Computed values

| Crystal | Case | Method | Si-C Wiberg bond order (bond to the leaving group) | IAO-derived charge of the silicon center [e] | Leaving C atom charge (IAO) [e] |
|---|---|---|---|---|---|
| second intermediate in the aqueous cleavage of the Si-C bond of Si(OH)F2-CH3 (a cluster model of a low-k organosilicate) by F⁻ with NH4⁺ | 3 further explicit waters, etchant at 1 mol/L, its parts already together, associative path; at this point: adduct | ωB97M-V/SMD//B3LYP-D4 | 0.71 | 1.81 | -0.93 |